First-principles data

crystal & symmetry & theory & cell volume per atom [Å³/atom] \\
\hline
Sc$_{3}$InGa$_{2}$N$_{6}$ & Cm & PET-OMat-S (machine-learned potential) & 11.2 \\
CdAlGaSe$_{4}$ & I$\bar{4}$ & r2SCAN & 26.1 \\